First-principles data

We ran ωB97M-V//r2SCAN+rVV10 on AlMe3 adsorbed on bare Ge(111), with adatoms and rest atoms (2×2) (intact molecule, surface coverage 0.60 nm^-2) (remark: the same calculation in r2SCAN+rVV10 missed its lab check; at best metastable, as a reacted form is lower in r2SCAN+rVV10) and found that its energy of adsorption from one-half of an isolated hexamethyldialuminum molecule is -0.49 eV. When the reaction GaH(g) → GaH* (adsorption of a growth species) on clean GaN(0001) 2x2, Ga adatom model (in-plane supercell area 1.05 nm²) is calculated with RPBE//r2SCAN+rVV10 (remark: not checked against measurements), the energy of adsorption (negative when energetically favourable) is -2.05 eV.